Simulation summary

formula, space group, system, theory, remark, result, experimental value
As1 I1 Sr2, R3̄m, -, hybrid DFT (HSE06), -, calculated widest gap near the Fermi level 2.206 eV; calculated gap between filled and empty levels 2.206 eV, -
Na2Pb2S3, P-1, "Sn substituting for Pb, 1 in 10", hybrid DFT (HSE06), -, calculated widest gap near the Fermi level 1.809 eV; calculated gap between filled and empty levels 1.809 eV, -
Hg1 Mg2 Te3, Cc, -, DFT (LDA), -, calculated widest gap near the Fermi level 1.094 eV; calculated gap between filled and empty levels 1.094 eV, -
Zn3Ga2Sn3N8, P-4, "C substituting for N (next to 1 Ga, 2 Sn and 1 Zn), 12.5% C", r2SCAN+SOC, -, calculated widest gap near the Fermi level 0.682 eV; calculated gap between filled and empty levels 0.000 eV, -
As1 Ga3 P2, Cc, "neutral As antisite on the Ga site (As_{Ga}) (site 2 of 3), calculated in a cell of 36 atoms", DD-RSH-CAM, doubtful, calculated widest gap near the Fermi level 0.838 eV, -
N6 Sc1 Y5, C2/m, "La atom occupying an Y lattice site (La_{Y}) (site 3 of 3), site fraction 1/15", OFR2, -, calculated widest gap near the Fermi level 0.354 eV; calculated gap between filled and empty levels 0.354 eV, -
Ga1 N6 Sc2 Y3, Cm, -, HSE03, -, calculated widest gap near the Fermi level 1.493 eV; calculated gap between filled and empty levels 1.493 eV, -
Sn3Ge6Si14P, P1, middle pair, hybrid DFT (HSE06), -, calculated widest gap near the Fermi level 0.686 eV; calculated gap between filled and empty levels 0.000 eV, -
As3 Ga7 P4, Imm2, -, hybrid DFT (HSE06), -, calculated widest gap near the Fermi level 1.965 eV; calculated gap between filled and empty levels 1.965 eV, -
2H-gallium monosulfide, -, "I atom occupying a S lattice site (I_{S}), site fraction 1/16", HSE06+D3(BJ), -, calculated widest gap near the Fermi level 1.512 eV; calculated gap between filled and empty levels 0.000 eV, undoped GaS (P63/mmc): band gap = 2.5 eV
high-pressure clinoenstatite (MgSiO3), C2/c, "C substituting for Si, 8.33% C", hybrid DFT (HSE06), -, calculated widest gap near the Fermi level 6.694 eV; calculated gap between filled and empty levels 6.694 eV, "undoped MgSiO3 (enstatite, Pbca): band gap = 8.8 eV (300 K, normal-incidence specular reflectance)"
K1 La1 O6 Ti2, Amm2, "Se atom occupying an O lattice site (Se_{O}) (site 3 of 3), site fraction 1/24", hybrid DFT (HSE06), -, calculated widest gap near the Fermi level 3.275 eV; calculated gap between filled and empty levels 3.275 eV, -